{"formula": "tetragonal HfO2", "sg": "P42/nmc, No. 137", "experimental value": "HfO2 (monoclinic, P21/c): highest zone-centre phonon 774 cm⁻¹ (highest Raman-active mode, Raman spectroscopy)", "xc": "r²SCAN", "remark": "without LO-TO splitting", "ω_max(Γ) [cm^-1]": 688}
{"formula": "chalcopyrite ZnGeSb2", "sg": "I-42d", "case": "+1.5% biaxial strain in the (001) plane", "xc": "HSE06", "calculated direct gap E_g,dir [eV]": 0.310, "strain-induced change in total energy [meV/atom]": 3.518, "half-trace of the in-plane stress tensor (compression negative) [GPa]": 1.437}
{"formula": "tetragonal Sn2Mn2Ca", "sg": "I4/mmm, No. 139", "xc": "HSE06", "electronic density of states near the Fermi level (within about 0.2 eV) [states/eV per atom]": 0.214, "arithmetic mean of the Voigt and Reuss shear moduli [GPa]": 24.28, "Hill-averaged Young's modulus [GPa]": 62.54, "largest atomic spin magnetic moment [μ_B]": 4.452, "isotropic Poisson ratio (VRH)": 0.288, "v_L (polycrystal) [km/s]": 3.966}
{"formula": "RuIrNi2Si8", "sg": "P4/mmm", "xc": "PET-OMat-S (machine-learned potential)", "volume [Å³ per atom]": 14}
{"formula": "Cd2P2O7", "sg": "C2/m", "xc": "G0W0+BSE", "RI at 589 nm (incl. excitons)": 1.718}
{"formula": "orthorhombic BiSbO3", "sg": "Pna21, No. 33", "xc": "HSE06+BSE", "RI at 589 nm (incl. excitons)": 2.478}
{"formula": "cubic perovskite NbBaO3", "sg": "Pm-3m, No. 221", "xc": "PBEsol", "remark": "without LO-TO splitting", "ω_max(Γ) [cm^-1]": 542}
{"formula": "tetragonal Cs2Sr2PBi", "sg": "P4mm, No. 99", "case": "(100) biaxial strain, ε = +1.5%", "xc": "r²SCAN", "softest optical mode frequency at q = 0 (negative if unstable) [cm^-1]": 22.01}
{"formula": "monoclinic BaTeF6", "sg": "C2/m, No. 12", "case": "lattice fixed to that of SrTeF6", "xc": "LDA", "remark": "doubtful: a control may not isolate what it is meant to, or may not be quite as described", "calculated bandgap [eV]": 4.1}
{"formula": "hexagonal PdKCsGe2", "sg": "P-6m2, No. 187", "xc": "rev-vdW-DF2", "volume [Å³ per atom]": 44}
{"formula": "tetragonal MgCaS2", "sg": "P4/mmm, No. 123", "xc": "PBEsol", "v_L (polycrystal) [km/s]": 6.965, "shear sound speed (polycrystalline) [km/s]": 4.148, "Debye temperature derived from elastic moduli [K]": 503.0}
{"formula": "trigonal Mg5BaP4", "sg": "P-3m1, No. 164", "xc": "optB88-vdW", "bulk modulus B_0 [GPa]": 58}